[RPBE] zincblende lead selenide (remark: doubtful: the cell is unstable against strain in DFT): elastic constant C11 = 31.50 GPa, elastic constant C12 = 25.93 GPa, elastic constant C44 = -2.95 GPa
[MACE-MPA-0 (machine-learned potential)] Fe₅Pd₃Pt₂ (R3̄m): elastic constant C11 = 228.1 GPa, elastic constant C12 = 162.3 GPa, elastic constant C13 = 87.78 GPa, elastic constant C33 = 266.8 GPa, elastic constant C44 = -26.89 GPa
[PET-OMat-S (machine-learned potential)] TiO2 (P42/nmc) (remark: doubtful: the cell is unstable against strain in DFT): elastic constant C11 = 226.8 GPa, elastic constant C12 = 324.8 GPa, elastic constant C13 = 61.91 GPa, elastic constant C33 = 141.1 GPa, elastic constant C44 = -144.5 GPa
[MACE-MPA-0 (machine-learned potential)] RuSi₂ (Fm3̄m), in the NiSi₂ lattice: elastic constant C11 = 186.6 GPa, elastic constant C12 = 269.0 GPa, elastic constant C44 = 0.42 GPa
[PET-MAD-S 1.6 (machine-learned potential)] CuZrH6 (R-3m): elastic constant C11 = 202.7 GPa, elastic constant C12 = 82.55 GPa, elastic constant C13 = 49.75 GPa, elastic constant C33 = 128.0 GPa, elastic constant C44 = -0.77 GPa
[PET-OMat-S (machine-learned potential)] MgPtO₂ (R3̄m): elastic constant C11 = 210.9 GPa, elastic constant C12 = 165.9 GPa, elastic constant C13 = 120.3 GPa, elastic constant C33 = 253.4 GPa, elastic constant C44 = -153.7 GPa
[PET-OMAD-S (machine-learned potential)] tetragonal strontium carbide: elastic constant C11 = 91.43 GPa, elastic constant C12 = 29.84 GPa, elastic constant C13 = 11.16 GPa, elastic constant C33 = 191.8 GPa, elastic constant C44 = -5.95 GPa
[MACE-MPA-0 (machine-learned potential)] LaBiAl₂O₆ (P3̄m1) (remark: doubtful: the cell is unstable against strain in DFT): elastic constant C11 = 112.5 GPa, elastic constant C12 = 171.7 GPa, elastic constant C13 = 140.2 GPa, elastic constant C33 = 279.6 GPa, elastic constant C44 = 106.1 GPa